Computed values

Within optPBE-vdW, cubic FeNaFr2Cl6(110) (space group No. 225) (14.6 Å thin film) is found to have a magnetic moment of 0.5 μB/atom. Within DFT-r2SCAN, a (110)-oriented film of SnZnRhIr (roughly 9 angstroms thick) is found to have an electron work function of 4.9 eV. Within SCAN+rVV10, the (11-20) surface of Pd2NiSb6 (space group P-31m) (13.2 Å film) (remark: doubtful: it includes the strain energy of another functional's geometry) is found to have a surface energy γ of 0.9 J m⁻². Within r²SCAN+SOC, orthorhombic Mo6W3V2Nb(010) (space group No. 65) (14.0 Å thin film) is found to have a computed bandgap energy of 0.0 eV.